First-principles data

Formula & Symmetry & Theory & d(log moment)/d(log volume) & Incompressibility K [GPa] \\
\hline
FeCo6 & I4/mmm & r²SCAN & 0.56 & 195 \\